| Crystal | Symmetry | Case | Method | Result |
|---|---|---|---|---|
| WMoS2Se2 | Pm, no. 6 | - | PBE+D3(BJ) | hole mass (harmonic mean over directions) 0.761 m_e; shear modulus (Hill average) 43.90 GPa; Young's modulus (Hill average) 106.1 GPa; Poisson's ratio (Hill average) 0.209 |
| gallium telluride | - | free-standing 2D crystal | PBE | hole mass (harmonic mean over directions) 2.021 m_e |